| formula | system | method | remark | electron affinity [eV] |
|---|---|---|---|---|
| Al₂TeSe | nanosheet | PBE+D3 | doubtful | 3.7 |
| CaCl₂ | (001)-oriented film, t ≈ 10 Å, outermost Ca atoms replaced with Ba | HSE06@PBE | - | 1.0 |